[HSE12s] InAl3As2Sb2 in R3m: calculated minimum direct energy gap = 1.125 eV